Computed values

Formula & Symmetry & Method & ΔH$_f$ [eV atom⁻¹] & measured \\
\hline
Mg2TiO4 & Pbam & DFT (r2SCAN) & -3.1 & Mg2TiO4 (Fd-3m): formation enthalpy -2163.3 kJ/mol, or -3.203 eV/atom (298 K) \\
Ca$_2$RhB$_{10}$ & Pbam & DFT (r2SCAN) & -0.5 & - \\